Simulation summary

* KFeTe2 (No. 15), +3% (010) biaxial strain: mBJ computed band gap 0.64 eV